Simulation summary

r2SCAN gives the Hg₁₂Mg₁₇ (310) surface (I-43m, cubic) (remark: perhaps lowered by a distortion) a surface energy of 0.60 J/m2.
r2SCAN predicts that the Bi₂O₆S (001) surface (C2/c, monoclinic) has a surface energy of 0.44 J/m2.
r2SCAN predicts that Ta₄RuN₃ (P-6m2, hexagonal) (remark: the magnetic order is undecided) has a magnetic moment of 0.00 μB/atom.
r2SCAN predicts that NiY₃Sb₃ (P3m1, trigonal) has a shear modulus of 45 GPa and a Young's modulus of 113 GPa.